Calculated properties

Task: estimate the r2SCAN result for YMgAg2 (Fm-3m) (non-spin-polarized).
Answer: ΔHf -0.3 eV/atom

Task: estimate the r2SCAN+U result for Mn11SiO24 (Cmmm).
Answer: volume per atom 9 A^3/atom

Q: What does r2SCAN give for Nb2CrB6 (P6/mmm) (non-spin-polarized)?
A: The volume per atom is 9 A^3/atom.

Task: estimate the r2SCAN result for NaVSe2 (R-3m).
Answer: ρ 4.57 g/cc, formation energy with respect to competing phases 9 meV atom⁻¹ and cohesive energy Ec 3.84 eV/atom
Measurements on NaVSe2 (R-3m) find a density of 4.63 g/cm³ (type II, NaCrS2 type, 300 K, X-ray density, X-ray diffraction).

Q: What does HSE06 give for LaH2S2I (P21/m)?
A: The computed band gap Eg is 3.4 eV.

Q: What does r2SCAN+rVV10 give for hexagonal GeSb4Te7 (P-3m1)?
A: The volume per atom is 32 A^3/atom.

Q: What does r2SCAN give for AgBiCr4O14 (I4)?
A: The net spin moment is 0.0 μ_B/atom.

Task: estimate the r2SCAN+rVV10 result for Cs3LaI6 (P42/m).
Answer: bulk modulus 13 GPa

Task: estimate the r2SCAN+rVV10 result for Si2O3(OH)2·2H2O (P1).
Answer: net spin moment 0.0 μ_B/atom

Task: estimate the r2SCAN result for RbIrF8 (C2).
Answer: volume per atom 16 A^3/atom

Task: estimate the r2SCAN+rVV10 result for Rb2PbCr2O8 (R-3m).
Answer: computed lowest direct bandgap 2.85 eV

Q: What does r2SCANh give for BaPa2O6 (P6_3/mmc)?
A: The ΔHf is -3.8 eV/atom.

Q: What does HSE06 give for BaMgSbF (P4/nmm)?
A: The ΔHf is -2.1 eV/atom.

Q: What does HSE06 give for Sr2SbI3 (C2/m)?
A: The computed band gap Eg is 1.3 eV.

Task: estimate the r2SCAN result for cubic RbMgF3.
Answer: volume per atom 13 A^3/atom

Q: What does r2SCAN give for KScBr4 (P-1)?
A: The computed band gap Eg is 3.5 eV.